First-principles data

formula & case & theory & remark & result \\
\hline
Si dangling-bond defect of the Si_2O≡Si type near the interface of SiO$_2$ on Si(001) & 1.2 Å into the Si from interface 1, total charge 0, reaction: Si• + HF → Si-F + H & HSE & one path at one site in one model; the released atom ends up bonded, not free; not checked against measurements & energy of the initial state relative to the neutral dangling bond alone and HF in the gas -0.18 eV; energy of the transition state relative to the neutral dangling bond alone and HF in the gas 0.73 eV; energy of the final state relative to the neutral dangling bond alone and HF in the gas -1.14 eV; reaction energy from separated reactants to separated products -0.25 eV \\
a Si dangling bond (backed by one Ge, one O and one Si) near the interface of HfO2/SiO2 on Si0.75Ge0.25(001) strained to Si & 0.6 Å into the Si0.75Ge0.25 from interface 1, the upper (001) face of Si0.75Ge0.25 against SiO2, total charge 0, reaction: Si• + HF → Si-F + H & HISS & one path at one site in one model; the released atom ends up bonded, not free; an end point may not be fully relaxed; the reactants have a lower arrangement; not checked against measurements & energy of the initial state relative to the neutral dangling bond alone and HF in the gas -0.05 eV \\
Si-centred dangling bond with C₃ back-bonds near the nitrogen-incorporated SiO$_2$/4H-SiC polar-face interfaces & 0.7 Å into the 4H-SiC from interface 1, the Si face, (0001), of 4H-SiC against nitrided SiO2, total charge 0, reaction: Si• + HF → Si-F + H & r2SCAN+rVV10 & one path at one site in one model; the reactants have a lower arrangement; not checked against measurements & energy of the initial state relative to the neutral dangling bond alone and HF in the gas -0.20 eV \\
Si_3≡Si• near SiO$_2$ on Si$_{0.75}$Ge$_{0.25}$(001) strained to the Si lattice & 0.8 Å into the Si0.75Ge0.25 from interface 2, total charge 0, reaction: Si• + HF → Si-F + H & r²SCAN & one path at one site in one model; the released atom ends up bonded, not free; not checked against measurements & energy of the initial state relative to the neutral dangling bond alone and HF in the gas -0.13 eV; energy of the transition state relative to the neutral dangling bond alone and HF in the gas 0.90 eV; reaction energy from separated reactants to separated products 0.35 eV \\
dangling bond on a Ga atom back-bonded to two As and one O, near the interface between Al$_2$O$_3$ and GaAs(001) terminated by Ga & 0.8 Å into the GaAs from interface 1, the upper cation-terminated (001) face of GaAs against Al2O3, total charge 0, reaction: Ga• + HF → Ga-F + H & HSE & one path at one site in one model; the released atom ends up bonded, not free; an end point may not be fully relaxed; not checked against measurements & energy of the initial state relative to the neutral dangling bond alone and HF in the gas 0.15 eV; energy of the transition state relative to the neutral dangling bond alone and HF in the gas 0.20 eV; energy of the final state relative to the neutral dangling bond alone and HF in the gas -0.80 eV; reaction energy from separated reactants to separated products 0.19 eV \\
Si DB backed by three Si atoms near the Si(001)/Si$_2$N$_2$O interface & 1.0 Å into the Si from interface 2, total charge 0, reaction: Si• + HF → Si-F + H & LC-ωPBE & one path at one site in one model; the released atom ends up bonded, not free; an end point may not be fully relaxed; not checked against measurements & energy of the initial state relative to the neutral dangling bond alone and HF in the gas 0.52 eV; energy of the final state relative to the neutral dangling bond alone and HF in the gas -0.06 eV; reaction energy from separated reactants to separated products 0.43 eV \\
a Ga dangling bond (backed by three N) near the interface of SiO2 on the polar faces of Al0.25Ga0.75N & 0.6 Å into the Al0.25Ga0.75N from interface 1, the metal face, (0001), of Al0.25Ga0.75N against SiO2, total charge 0, reaction: Ga• + HF → Ga-F + H & r²SCAN & one path at one site in one model; the released atom ends up bonded, not free; an end point may not be fully relaxed; not checked against measurements & energy of the initial state relative to the neutral dangling bond alone and HF in the gas -0.63 eV; reaction energy from separated reactants to separated products -0.33 eV \\
a Ge dangling bond (backed by three Ge) near the interface of GeO2 on Ge(001) & 0.9 Å into the Ge from interface 1, total charge 0, reaction: Ge• + HF → Ge-F + H & RPBE & one path at one site in one model; may include a change elsewhere in the stack; not checked against measurements & energy of the initial state relative to the neutral dangling bond alone and HF in the gas 0.25 eV; reaction energy from separated reactants to separated products 2.02 eV \\
a Si dangling bond (backed by three Si) near the interface of HfSiO4 on Si(001) & 0.6 Å into the Si from interface 1, the upper (001) face of Si against HfSiO4, total charge 0, reaction: Si• + HF → Si-F + H & HISS & one path at one site in one model; the released atom ends up bonded, not free; not checked against measurements & energy of the initial state relative to the neutral dangling bond alone and HF in the gas -0.35 eV; energy of the final state relative to the neutral dangling bond alone and HF in the gas 0.41 eV; reaction energy from separated reactants to separated products 0.36 eV \\
Si dangling-bond defect of the Si_2O≡Si type near the interface of Al$_2$O$_3$ on Si(001) & 0.6 Å into the Si from interface 1, the upper (001) face of Si against Al2O3, total charge 0, reaction: Si• + HF → Si-F + H & HISS & one path at one site in one model; the released atom ends up bonded, not free; not checked against measurements & energy of the initial state relative to the neutral dangling bond alone and HF in the gas -0.51 eV; energy of the final state relative to the neutral dangling bond alone and HF in the gas -0.72 eV; reaction energy from separated reactants to separated products 0.06 eV \\